r²SCAN gives Rb2NaCoH6 in P-3m1 (+3.6% shear strain between [0001] and [1-100]) an onset of strong absorption (10 per μm) of 4.310 eV, a reflectance at 589 nm of 8.334 %, a refractive index at 589 nm of 1.812, an extinction coefficient at 589 nm of 0.000, a refractive index at 193 nm of 1.230 and an extinction coefficient at 193 nm of 0.607. r²SCAN gives tetragonal SrNiMnGe2 in I-4m2, tetragonal ((110) biaxial strain, ε = -1.5%) a density of states within about 0.2 eV of the Fermi level of 0.424 states/eV per atom, a spin polarisation near the Fermi level of 33.00 % and a largest spin moment on one atom of 3.452 μB. MACE-MPA-0 (machine-learned potential) gives hexagonal Y3PdIn5 in P-62m, hexagonal a lowest optical phonon at the zone centre (negative if imaginary) of 57.53 cm⁻¹. r²SCAN gives orthorhombic CaSn2Te3 in Immm, orthorhombic a hole mass (harmonic mean over directions) of 0.128 m_e, a shear modulus (Hill average) of 26.01 GPa, a Young's modulus (Hill average) of 64.87 GPa, a Poisson's ratio (Hill average) of 0.247 and a longitudinal speed of sound in a polycrystal of 3.723 km/s. GGA-PBE predicts that rhombohedral Fe3PtSb12 in R-3, rhombohedral has a computed gap between filled and empty bands at the mesh's k-points, which can be wider than the band gap (0 if under 0.1 eV) of 0.00 eV. r²SCAN+rVV10 predicts that trigonal PdZrMoSe6 in P3m1, trigonal has a volume of 22.4 Å³/atom. N12 gives orthorhombic IrCuN4 in Cmmm, orthorhombic a volume of 10.2 Å³/atom. GGA-PBEsol predicts that orthorhombic Mg3GaSn4 in Pmmm, orthorhombic ((001) biaxial strain, ε = +0.5%) has a density of states within about 0.2 eV of the Fermi level of 0.440 states/eV per atom, an energy relative to the unstrained cell of 0.228 meV/atom and a mean in-plane stress, positive in tension of 0.349 GPa. r²SCAN predicts that tetragonal V4Mo3 in I4/mmm, tetragonal has a lattice constant a of 3.057 Å, a lattice constant c of 21.32 Å, a density of 8.195 g/cm³ and a mean distance to the nearest neighbour of 2.636 Å. r²SCAN gives rhombohedral MgLa2TaO6 in R-3, rhombohedral ((11-20) biaxial strain, ε = -3%) a density of states within about 0.2 eV of the Fermi level of 0.364 states/eV per atom, an energy relative to the unstrained cell of 22.76 meV/atom and a mean in-plane stress, positive in tension of -10.01 GPa. r²SCAN+D3(BJ) gives tetragonal Al2GeSe in I-42d, tetragonal (-2.4% biaxial strain in (001), no Poisson relaxation) a computed smallest direct gap of 1.683 eV. rev-vdW-DF2 predicts that orthorhombic mercuric bromide (HgBr2) in Cmc2_1, orthorhombic (at 3 gigapascals) (remark: without LO-TO splitting) has a highest zone-center phonon of 160 cm-1. HSE06@PBE predicts that cubic NaTlGeF6 in F-43m, cubic has a computed band gap of 6.46 eV. SevenNet-l3i5 (machine-learned potential) predicts that Li3ScAs2 in P-3m1 (remark: without LO-TO splitting) has a highest zone-center phonon of 410 cm-1. r²SCAN+D3(BJ) gives cubic krypton (Kr) in Fm-3m, cubic a volume of 46.3 Å³/atom. GGA-PBEsol predicts that tetragonal UFe2P2 in P4/nmm, tetragonal ((001) biaxial strain, ε = +0.5%) has a lattice constant a of 3.881 Å, a lattice constant c of 8.776 Å, a density of 10.34 g/cm³, a mean distance to the nearest neighbour of 2.349 Å, a shortest distance from U to its first shell of neighbours of 2.914 Å and a longest distance from U to its first shell of neighbours of 3.387 Å.